First-principles data

Compound	Space group	Case	Method	Remark	Result
rhombohedral SrPdCuZn	No. 160	-	DFT (LDA)	-	density of states within about 0.2 eV of the Fermi level 0.415 states/eV per atom; mean Fermi velocity 6.702 10⁵ m/s
tetragonal Mn2Fe3Ni2	No. 107	(110) plane strained biaxially by -2%	DFT (r2SCAN)	doubtful: the average over energy may be far from the value at the Fermi level itself, and can even change the other way	density of states within about 0.2 eV of the Fermi level 0.895 states/eV per atom
rhombohedral Rh3PtAl4	No. 166	-	DFT (r2SCAN)	-	density of states within about 0.2 eV of the Fermi level 0.632 states/eV per atom
trigonal Ir2Ni	No. 164	(11-20) plane strained biaxially by -1.5%	N12	-	density of states within about 0.2 eV of the Fermi level 1.231 states/eV per atom; mean Fermi velocity 4.129 10⁵ m/s; energy relative to the unstrained cell 11.97 meV/atom; mean in-plane stress, positive in tension -9.764 GPa
tetragonal Ru2Al3	No. 139	(001) plane strained biaxially by -1%	DFT (LDA)	-	density of states within about 0.2 eV of the Fermi level 0.283 states/eV per atom
rhombohedral Mg2LaWO6	No. 146	-	DFT (r2SCAN)	-	density of states within about 0.2 eV of the Fermi level 0.510 states/eV per atom
orthorhombic Pd3S	No. 63	+3% [100] uniaxial strain, lateral dimensions fixed	HISS	-	density of states within about 0.2 eV of the Fermi level 0.187 states/eV per atom
orthorhombic Ba2HgBi2	No. 72	-	DFT-PBEsol	-	density of states within about 0.2 eV of the Fermi level 0.170 states/eV per atom
orthorhombic TiMo6Cr	No. 65	-	optB88-vdW	-	density of states within about 0.2 eV of the Fermi level 0.529 states/eV per atom
SrMg4Ag5	P4/mmm	-	hybrid DFT (HSE06)	doubtful	density of states within about 0.2 eV of the Fermi level 0.370 states/eV per atom
Sc2FeAlC	P4/mmm	at 12 GPa	DFT (LDA)	-	density of states within about 0.2 eV of the Fermi level 0.506 states/eV per atom
cubic TaNbNiAl	No. 216	in the TaMoNiAl lattice	DFT-PBEsol	-	density of states within about 0.2 eV of the Fermi level 1.349 states/eV per atom; mean Fermi velocity 2.298 10⁵ m/s; shear modulus (Hill average) 34.14 GPa; Young's modulus (Hill average) 97.00 GPa; elastic constant C11 240.7 GPa; elastic constant C12 184.7 GPa